* C diffusion along the Σ19 (116)[1-10] symmetric tilt grain boundary in bcc Mo: GGA-PBEsol (remark: the same calculation in r2SCAN missed its lab check) E_segr vs the solute in its ground-state site in bulk Mo (<0 = bound) -2.54 eV
* decomposition of adsorbed CHCHCCHCO to adsorbed CHCHCCH and adsorbed CO on the Ir(100) surface: rev-vdW-DF2 (remark: not checked against measurements) ΔEr (each adsorbed species calculated separately) -0.98 eV
* HfZrO4 (Pc), W on Hf's site next to a vacancy of O, an ordered alloy, in its lowest form at each charge: DD-r²SCAN (remark: not checked against measurements) lowest principal value of the elastic dipole tensor for q = +4, EF = E_VBM (positive = expansive) -11.6 eV, elastic dipole tensor, middle principal component, q = +4, EF at VBM, positive if the defect expands the lattice 1.8 eV, largest principal value of the elastic dipole tensor in charge state +4 with the Fermi level at the VBM (positive for lattice expansion) 11.3 eV
* amorphous In-Ga-Zn-O (In:Ga:Zn = 5:1:3), O atom (bonded to 1 In, 1 Ga and 1 Zn at 1.79 to 2.20 Å), non-defective cell, melt-quench realization 5: r²SCAN with semicore states (remark: such values missed their lab check; a learned potential made the glass) ¹⁷O quadrupolar coupling constant C_Q -5.00 MHz